First-principles data

With PET-MAD-S 1.6 (machine-learned potential), we obtain for N8Y5Zr3 in No. 166 a minimum optical phonon frequency ω_min at the Γ point (imaginary modes negative) of 140.0 cm^-1.
Calculations on Ag3SbTe4 in No. 12 with HSE06 yield an average DOS within approximately ±0.2 eV of the Fermi level of 0.351 states/eV per atom.
With r2SCAN0, we obtain for Al2As5BGa2 in No. 160 a calculated band-gap energy of 1.71 eV.
With r2SCAN+rVV10, we obtain for C12H16CdN2S8 in No. 12 (-1.6% isotropic strain within the (010) plane) (remark: doubtful) an average electron effective mass of 1.56 m_e.
Calculations on GeIrRu3Si2Zr2 in No. 38 with GGA-PBEsol yield a calculated band-gap energy of 0.00 eV.
With GGA-PBEsol, we obtain for BiNaO6Pb2 in No. 99 (remark: doubtful) a directionally averaged hole effective mass (harmonic mean) of 1.522 m_e.
With TPSS, we obtain for SnTe2 (tin ditelluride) in No. 205 (Pbca prior to optimization) (remark: doubtful) an average DOS within approximately ±0.4 eV of the Fermi level of 0.542 states/eV per atom.
With r²SCAN, we obtain for cubic potassium hexabromotellurate (-2% [001] uniaxial strain) a directionally averaged hole effective mass (harmonic mean) of 1.327 m_e, a strain-induced change in total energy of 0.573 meV atom⁻¹ and a stress along the uniaxial loading direction (positive for tension) of -0.254 GPa.
Calculations on CMoW in No. 29 (+1.6% [001] uniaxial strain) with vdW-DF2 yield a calculated band-gap energy of 0.00 eV.
With HSE06, we obtain for AlCoNiSi2 in No. 6 (remark: doubtful: it includes the strain energy of another functional's geometry) a total energy with respect to the P2/c-ordered phase of 2.576 meV atom⁻¹.
Calculations on C4Cl4S3 in No. 2 (P = 1 GPa) with rVV10 yield a directionally averaged hole effective mass (harmonic mean) of 3.211 m_e.
Calculations on C10H6As4S4 in No. 69 with SCAN+rVV10 yield a volume of 16.3 Å³ per atom.
Calculations on Nb2C (diniobium carbide) in No. 164 with rev-vdW-DF2 yield an average DOS within approximately ±0.2 eV of the Fermi level of 0.458 states/eV per atom and a Fermi-surface average of vF of 2.960 10⁵ m/s.
Calculations on MnNi2InN in P4/mmm with GGA-PBEsol (remark: doubtful) yield a density ρ of 8.793 g/cm³, a mean nearest-neighbour distance of 2.074 Å and a lattice parameter c of 3.787 Å.
Calculations on Sc3CoPt2 in P4/mmm (at 4 GPa) with GGA-PBEsol (remark: doubtful) yield a highest spin moment of any atom of 0.499 μ_B.
Calculations on Pt5Yb in No. 8 with GGA-PBEsol yield a ΔHf of -0.46 eV per atom.
Calculations on Pd7Cu in Fmmm with GGA-PBEsol yield a minimum optical phonon frequency ω_min at the Γ point (imaginary modes negative) of 94.85 cm^-1.
With HSE06+D3, we obtain for SSe7Sn3Zr in No. 156 a volume of 26.0 Å³ per atom.
Calculations on AuKO8S2 in No. 2 with HSE06 (remark: doubtful: two programs disagree under PBEsol) yield a unit cell dimension b of 5.227 Å, a lattice parameter c of 8.976 Å and an avg. NN distance at the K site (12 neighbors) of 3.129 Å.
With HSEsol+SOC, we obtain for CaO6Pb2Ti in No. 216 (at the lattice parameters of CaZrPb2O6) a calculated smallest direct gap of 2.689 eV and a median optical transition energy of 6.609 eV.
Calculations on B2GeMgO6 in No. 148 (applied [1-100]–[0001] shear of +4.5%) with GGA-PBEsol yield an average electron effective mass of 1.06 m_e.
Calculations on BCo6Hf2 in No. 225 with r2SCAN-L (remark: doubtful: it includes the strain energy of another functional's geometry) yield a ΔHf of -0.39 eV per atom.
Calculations on Co9FeN3Ni2 in No. 164 with GGA-PBEsol yield a magnetic moment of 1.14 μB per atom.
Calculations on Ag3NbSe2Te2 in No. 42 with HISS yield an average electron effective mass of 0.73 m_e.
With r2SCAN+rVV10, we obtain for FeC6Sn2N6 in P-3 a volume of 15.3 Å³ per atom.
Calculations on ZnS (zinc sulfide) in No. 156 (-0.8% isotropic strain within the (11-20) plane) with r²SCAN yield a strain-induced change in total energy of 1.196 meV atom⁻¹ and an average of the two in-plane principal stresses (tension taken as positive) of -1.149 GPa.
Calculations on AlBaIrZr in No. 216 with HSEsol (remark: doubtful: the gap is so narrow that the bands may be inverted) yield an average electron effective mass of 0.21 m_e.
With GGA-PBEsol, we obtain for Fe3Ru5 in No. 10 an average DOS within approximately ±0.4 eV of the Fermi level of 1.201 states/eV per atom and a highest spin moment of any atom of 1.713 μ_B.
With r²SCAN, we obtain for Ti6MnCo in I4/mmm (at 1.5 GPa) an average DOS within approximately ±0.2 eV of the Fermi level of 1.091 states/eV per atom.
With PBEsol+DMFT, we obtain for CoHfMnPt in No. 47 a largest local d moment surviving at long times in the paramagnet of 3.164 μ_B and a highest instantaneous on-site magnetic moment of the d electrons of 3.396 μ_B.
With r²SCAN, we obtain for CuNCO in Cm (+1.2% uniaxial strain along [010]) a longest O–neighbour distance in the first coordination sphere of 1.196 Å.
With GGA-PBEsol, we obtain for MnPd in No. 123 (remark: not the ground state; doubtful: the average over energy may be far from the value at the Fermi level itself, and can even change the other way) an average DOS within approximately ±0.2 eV of the Fermi level of 0.498 states/eV per atom.